Compound & Case & Functional & Remark & Initial-state Ga 1s binding energy relative to the average for gallium in the defect-free film [eV] & Ga 1s binding energy shift in the initial-state approximation, relative to the same atom without the defect [eV] \\
\hline
amorphous InGaZnO$_4$ cooled from the melt at 270 K/ps & Ga atom (bonded to 4 O; 2.64 Å from the defect) at interstitial H (charge -1; as a hydroxyl; nearest metals Ga at 2.3 Å, Ga at 2.6 Å, In at 2.9 Å, Ga at 2.9 Å and Zn at 3.0 Å) & r²SCAN & not checked against measurements; a learned potential made the glass; metals trap two of the electrons, and in HSE06 such forms are almost never as stable as charge +1; includes a lasting rearrangement of the glass; without the cell's charged background, about 0.2 eV higher per unit of positive charge; with the core hole its sign may differ & -0.02 & -0.17 \\